First-principles data

A vacancy in c-Si was studied in r2SCAN with HSE06 band edges (remark: In silicon so small a cell misses the pairing of the vacancy's bonds, so +1 comes out stable, which it isn't, and in r2SCAN the levels were 0.4 eV off), where its E(+1/0) - E_VBM equals 0.50 eV, its E_CBM - E(+1/0) equals 0.64 eV, its E(0/-1) - E_VBM equals 0.76 eV and its E_CBM - E(0/-1) equals 0.39 eV. Ta4Rh5Sb5(1 2 0) in I-4, tetragonal (terminated by Ta4Rh5Sb5 over Ta4Rh5Sb5, from the bulk band edges) was studied in HSE06, where its VBM depth below vacuum equals 5.0 eV. Within r2SCAN, Cr2P5O16(1 0 0) in P2/c, monoclinic (terminated by half a plane of O over half a plane of O and O) is found to have a specific surface energy of 0.9 J m⁻². BiScO4(0 0 1) in P2/c, monoclinic (terminated by half a plane of O over half a plane of O and BiSc, from the bulk band edges) was studied in HSE06, where its E_vac − E_CBM equals 5.8 eV. The (01-12) surface of Sc3Ti5N8 in R-3m (ending in Sc2Ti2N4 over ScTi3N4 and, on the other side, ending in ScTi3N4 over Sc2Ti2N4) was studied in r2SCAN, where its surface energy γ̄ (mean of top and bottom surfaces) equals 1.42 J m⁻² and its mean tensile surface stress τ (in-plane average) equals 3.6 N/m. Within r2SCAN, tetragonal BaCu2S2(1 0 1) (terminated by S over Cu) is found to have a specific surface energy of 0.6 J m⁻². Within r2SCAN+rVV10, MgCd2ZnTe4(1 0 2) in I-4, tetragonal (terminated by MgCd2ZnTe3 over Te, from the bulk band edges) is found to have a VBM depth below vacuum of 5.7 eV. Migration of the Y(Al)–V(Al) pair in corundum Al2O3 (charge state -3) was studied in RPA+ on r2SCAN's orbitals (remark: this method missed its lab check), where its barrier to long-range migration in 3D equals 2.53 eV. orthorhombic Sc2W3O12(0 1 0) (terminated by 4 O over W and 2 W) was studied in r2SCAN, where its specific surface energy equals 0.7 J m⁻². Within HSE06, Lu2WO6(1 0 -1) in P2/c, monoclinic (terminated by 2 O over W, from the bulk band edges) is found to have a VBM depth below vacuum of 8.8 eV. A neutral vacancy on the Nb sublattice in half-Heusler NbCoSb in F-43m, cubic (μ_Nb at the Nb-rich limit) was studied in r2SCAN, where its formation energy equals -2.1 eV. CuCo3(PO4)4(0 1 0) in Pm, monoclinic (terminated by 2 O over Co2P2O4, 2 O and 2 O, from the bulk band edges) was studied in HSE06, where its E_vac − E_CBM equals 7.8 eV.